First-principles data

crystal; space group; case; theory; remark; result
Li4BaP2; R-3m, no. 166; -; DFT (PBEsol); without LO-TO splitting; highest-frequency Γ mode without LO–TO splitting 436 cm⁻¹
Cs2ZrSe3; Cmcm, no. 63; -; MACE-MPA-0+D3(BJ) (machine-learned potential); -; volume per atom 37.1 Å3/atom
CaMgGa3; I-4m2, no. 119; fixed CaZnGa3 cell; DFT (PBEsol); without LO-TO splitting; highest-frequency Γ mode without LO–TO splitting 298 cm⁻¹
MgHg2Be2ZnS6; Cm, no. 8; -; DFT (PBEsol); -; compression modulus 72 GPa